| Compound | Space group | System | Theory | Remark | Result |
|---|---|---|---|---|---|
| near-interface H_i at the InP(001)/pseudomorphic In<sub>0.5</sub>Ga<sub>0.5</sub>As interface | - | 7.0 Å from interface 1 on the InP side, binds 1 P when charged +1 and 1 In when charged -1 | TASK | one site in one model; one charge is only metastable; its depth differs with its charge; the same calculation in HSE06 missed its lab check | transition level above valence band of In0.5Ga0.5As (+1/0) 1.12 eV |
| subsurface interstitial H under the Ni-terminated δ-Ni<sub>2</sub>Si(100) surface | - | axes b < a < c, weakest-bound atom of a 9.6 H atoms/nm² adlayer (5 per cell), rest left on the surface, most stable site within 2.15 Å below the surface | rev-vdW-DF2 | - | largest displacement of a host atom (in the cell, from all its H atoms together) 0.27 Å; strain energy of the host lattice (in the cell, from all its H atoms together) 0.53 eV |
| a free-standing (100) film of 6 cation layers cut from polar orthorhombic (Pca21) ZrO2 | - | polar axis c, 1×2 cell, bare, doped with 2 Lu for Zr and 1 O vacancy per 51 Å² cell, dopants in the outermost cation layer | r2SCAN+rVV10 | not checked against measurements; the doped film is only metastable | mean change on doping in the bond vectors of cation layer 1 (counted from the face near the dopants) 0.49 Å; mean change on doping in the bond vectors of cation layer 2 (counted from the face near the dopants) 0.13 Å; mean change on doping in the bond vectors of cation layer 3 (counted from the face near the dopants) 0.04 Å; mean change on doping in the bond vectors of cation layer 4 (counted from the face near the dopants) 0.02 Å; mean change on doping in the bond vectors of cation layer 5 (counted from the face near the dopants) 0.01 Å; mean change on doping in the bond vectors of cation layer 6 (counted from the face near the dopants) 0.01 Å |
| product-side complex in the gas-phase protolytic ligand exchange Ru(OH)<sub>2</sub>F<sub>3</sub> + H<sub>2</sub>O → Ru(OH)<sub>3</sub>F<sub>2</sub> + HF | - | S = 1/2 | ωB97X-D3(BJ) | - | H-F distance (bond that the reaction forms) 0.97 Å; H-F Mayer bond order (bond that the reaction forms) 0.84 |
| amorphous mixed oxide of indium, gallium and zinc in the atomic proportions 3:1:2 | - | Ga atom (with a share of the trapped electrons; neighbours O at 1.90, 1.94 and 1.95 Å; nearest metal Zn at 2.49 Å; 1.61 Å from the defect) at an O vacancy with one H 3.6 Å away (charge -1; as H on metal; the missing O was bonded to 3 In and 1 Ga; the metals nearest to the vacant site are Zn at 1.5 Å, Ga at 1.6 Å, In at 2.5 Å, Zn at 2.8 Å and Zn at 3.5 Å) | HSE06 on r2SCAN geometries | such values missed their lab check; a learned potential made the glass; it may ionize in a larger cell; metals trap two of the electrons, and in HSE06 such forms are almost never as stable as charge +1 | quadrupole coupling C_Q of ⁷¹Ga -18.7 MHz; field-gradient asymmetry η 0.42 |
| Mg1 Se2 Zn1 | P-4m2, No. 115 | La<sub>Zn</sub>, ordered alloy, chemical potentials referenced to the elemental phases | r2SCAN+rVV10 with HSE06 band edges | not converged with the cell's size; not checked against measurements | formation energy with Fermi level in mid gap -2.08 eV; most stable charge with Fermi level in mid gap 1 e |
| Zn-Ti co-doped wurtzite GaN with 8.33% Zn and 8.33% Ti on the cation sites | - | film orientation (0001), +2% biaxial strain, single quasi-random Ga<sub>40</sub>Zn<sub>4</sub>Ti<sub>4</sub>N<sub>48</sub> supercell, lowest unconstrained path located for switching 48 formula units | r2SCAN+rVV10 | not checked against measurements | switching barrier 95.1 meV per formula unit |
| Cl-doped MgZnO<sub>2</sub> (Pmc2₁) with 1.56% of the O sites replaced by Cl (6.6×10²⁰ cm⁻³) | - | ordered alloy, periodic array of neutral dopants, site beside 2 Mg and 2 Zn, at the undoped r2SCAN lattice, site symmetry m, no spin-orbit coupling | TASK on r2SCAN geometries | not checked against measurements; another form is close in energy, and other methods may prefer it | Fermi level above the conduction band edge (undoped host with as many electrons in jellium) 0.691 eV |
| Ti(NMe2)4 adsorbed on fluorinated β-Ga2O3(010), with 2.9 terminal F and 8.7 bridging F per nm² | - | non-dissociative adsorption, θ = 0.73 nm⁻² | r2SCAN+rVV10 | the surface is metastable, as it has a lower form | shortest bond from adsorbate Ti to surface F 2.05 Å; shortest bond from adsorbate N to surface Ga 2.01 Å; largest change in Ti-N bond length on adsorption 0.226 Å; largest change in C-N bond length on adsorption 0.060 Å; largest change in C-H bond length on adsorption -0.017 Å |
| decomposition of AlI<sub>3</sub>* to AlI<sub>2</sub>* + I* over Al/Co-terminated CoAl(110) in the presence of preadsorbed atomic chlorine (6.6 atoms/nm²) | - | 0.91 nm² surface supercell | harmonic transition-state theory on rev-vdW-DF2 | this method missed its lab check on clean surfaces' barriers; the layer rearranges into a higher form than its reference, and a lower one may exist; the saddle has no imaginary mode on a rigid slab; may be too fast, as any rise to the separated fragments isn't counted | log10 of the forward rate constant in s⁻¹ (200 °C) 3.4; log10 of the forward rate constant in s⁻¹ (300 °C) 5.0; log10 of the forward rate constant in s⁻¹ (400 °C) 6.2 |
| Ge–Si bond oxidation in GeHF<sub>2</sub>-SiH<sub>3</sub> (SiGe model cluster) by aqueous HO<sub>2</sub>⁻ | - | extra explicit H2O: 3, etchant: 1 mol/L, reaction type: multistep oxidation | ωB97M-V/C-PCM//B3LYP-D4 | this method missed its lab check; the change with temperature is unreliable; counts from a minimum that may not be reached; ωB97M-V's barriers for Ge and SiGe are far above those from measured etch rates | log10 of the Eyring rate per bond in s⁻¹ (80 °C, 1 mol/L of etchant) 3.1 |
| amorphous In-Ga oxide (In:Ga = 2:1) | - | In atom (bonded to 6 O; 3.34 Å from the defect) at an O vacancy holding two H (charge +2; as one H on metal and a hydroxyl; the missing O was bonded to 1 In and 2 Ga; nearest metals Ga at 1.8 Å, Ga at 2.0 Å, In at 2.6 Å, In at 3.3 Å and In at 3.3 Å) | LAK on r2SCAN geometries | such values missed their lab check, which had only other elements; a learned potential made the glass; includes a lasting rearrangement of the glass | quadrupole coupling C_Q of ¹¹⁵In 120 MHz |
| Al(CH<sub>3</sub>)F<sub>2</sub>···Ga(CH<sub>3</sub>)<sub>2</sub>F product complex formed by gas-phase ligand exchange between AlF<sub>3</sub> and Ga(CH<sub>3</sub>)<sub>3</sub> | - | multiplicity: singlet | ωB97X-D3(BJ) | - | entropy at 298 K and 1 bar relative to the separated reactants -161.3 J/(mol K); F-Ga distance (additional bond between the two reactants) 2.01 Å; F-Ga Mayer bond order (additional bond between the two reactants) 0.39; total Hirshfeld charge on the first reactant's atoms -0.18 e |
| surface-fluorinated monoclinic HfO<sub>2</sub>(001) bearing 7.6 bridging fluorine atoms per square nanometer | - | Mo atom (in F5Mo; bonded to 5 F, and to O of the surface) of reacted MoF6 (split into F5Mo (on Hf and O) and F (on Hf)), at a coverage of 0.95/nm² | r2SCAN on r2SCAN+rVV10 geometries | one of several forms of this termination; the surface is metastable, as it has a lower form; other products may be lower; less sure, as electrons probably drifted into a level that the hole pulls down | Bader charge of Mo (with the core hole, counting its charge) 2.81 e; adsorbate's gain of Bader electrons with the core hole (which overstates the charge transfer) 0.66 |
| fluorite calcium fluoride | - | interstitial N diffusion, path: the lowest for long-range travel, charge -1 | DFT-PBEsol | a rival form or path lies close; the supercell may bias an open shell's anisotropy; not checked against measurements | slope of the migration barrier with tensile biaxial strain in the (001) plane (minimum over orientations) -53 meV/%; slope of the migration barrier with tensile biaxial strain in the (001) plane (maximum over orientations) -40 meV/%; slope of the migration barrier with tensile strain under uniaxial stress along [110] (minimum over orientations) -28 meV/%; slope of the migration barrier with tensile strain under uniaxial stress along [110] (maximum over orientations) 4 meV/% |
| substitutional N on the Si site with added H near the Si<sub>3</sub>N<sub>4</sub>/Si(001) interface | - | distance from interface 1 into the Si: 4.3 Å | HISS | one site in one model; the passivant doesn't stay bonded at the defect; not checked against measurements | passivation reaction energy (negative if exothermic) exchanging atoms with H2 molecules (Fermi level at mid-gap of Si) -0.22 eV |
| transfer of one chlorine atom from IrCl(CO)<sub>3</sub>* to the surface, leaving Ir(CO)<sub>3</sub>*, on IrAl(110) (Al/Ir-terminated, 3.9 preadsorbed C<sub>2</sub>H<sub>5</sub>/nm²) | - | 1.02 nm² surface supercell | harmonic transition-state theory on rev-vdW-DF2 | this method missed its lab check on clean surfaces' barriers; the saddle has no imaginary mode on a rigid slab; may be too fast, as any rise to the separated fragments isn't counted | log10 of the forward rate constant in s⁻¹ (200 °C) 8.9; log10 of the forward rate constant in s⁻¹ (300 °C) 9.5; log10 of the forward rate constant in s⁻¹ (400 °C) 10.0 |
| OH- and H-passivated Si(100)-2×1 (one of each per dimer, OH lining one side of the row and H the other) | - | C atom (in a molecule with no bond to the surface; bonded to H, C and N; one of 2 alike) of intact adsorbed 1,3-dimethylimidazol-2-ylidene, at a coverage of 0.85/nm² | r2SCAN+rVV10 | the surface is metastable, as it has a lower form; at best metastable, as a reacted form is lower | bond length C-H 1.08 Å; bond length C-C 1.36 Å; bond length C-N 1.38 Å; height above the adsorbate-free surface's top heavy atom 3.9 Å |
| vitreous Al<sub>3</sub>O<sub>3</sub>N | - | reaction Al-N + H2 → Al-H + H-N of one molecule with one Al-N bond, at a single Al–N bond (length 1.93 Å) picked for a low-lying product, the Al attacked having 2 O and 2 N bonded and the N leaving having 4 Al, angled 100°, 107° and 107° to the bond | PBE0-D3(BJ) on r2SCAN+rVV10 geometries | barely checked against measurements; a learned potential made the glass; other bonds change too; probably about 0.2 eV too low, to judge by coupled cluster on molecules; the search is unsure in glasses with a metal | transition-state energy (relative to the free gas and the empty glass) 2.33 eV; activation barrier (from the molecule's lowest state beside the bond) 1.16 eV |
| the first transition state in the aqueous oxidation of the Si-Si bond of SiH(OSiH3)(SiH3)-SiH3 (a cluster model of silicon's native oxide) by H2O2 with F⁻ | - | 3 further explicit waters, etchant at 1 mol/L, its parts already together, multistep oxidation; at this point: Si-O forms and H transfer | B3LYP-D4/C-PCM | - | Si-Si distance (bond to the leaving group) 2.353 Å; magnitude of the imaginary frequency 85 cm-1; Si-O distance (forming bond) 2.121 Å; angle between the forming bond and the bond to the leaving group 85 degrees |
| the reaction cyclo[C(CH3)(SiI2)CHCHCHCH]* → (MeCp)* + SiI2* on Si-terminated ZrSi2(021) (axes c < a < b) | - | - | r2SCAN+rVV10//rev-vdW-DF2 | the same calculation in rev-vdW-DF2 missed its lab check | activation barrier from the adsorbed reactant 0.42 eV |
| amorphous ternary oxide containing gallium and zinc in a mole ratio of 1 to 5 | - | Zn atom (bonded to 4 O; to 5 O without the defect; 2.54 Å from the defect) at an O vacancy (charge +2; the missing O was bonded to 4 Zn; nearest metals Zn at 2.1 Å, Zn at 2.4 Å, Zn at 2.5 Å, Zn at 2.5 Å and Zn at 3.0 Å) | HSE06 on r2SCAN geometries | such values missed their lab check; a learned potential made the glass | quadrupole coupling C_Q of ⁶⁷Zn -8.0 MHz |
| amorphous mixed oxide of indium, gallium and zinc in the atomic proportions 2:3:1 | - | Ga atom (neighbours O at 1.82, 1.83, 1.84 and 1.88 Å; nearest metal Ga at 3.04 Å; 2.37 Å from the defect) at interstitial H (charge +1; as a hydroxyl; nearest metals Ga at 2.4 Å, In at 2.5 Å, Ga at 2.5 Å, Ga at 2.8 Å and Ga at 3.0 Å) | r2SCAN ΔSCF | not checked against measurements; a learned potential made the glass; includes a lasting rearrangement of the glass; without the cell's charged background, about 0.2 eV higher per unit of positive charge | core-level Ga 2p binding-energy shift (relative to its element's mean in the defect-free film) 0.19 eV |
| substitutional Pt on the Si site with added H near the Si<sub>4</sub>O<sub>5</sub>N<sub>2</sub>/Si(001) interface | - | distance from interface 1 into the Si: 3.4 Å | DFT-HSE06 | one site in one model; not checked against measurements | passivation reaction energy (negative if exothermic) exchanging atoms with H2 molecules (Fermi level at mid-gap of Si) -0.01 eV |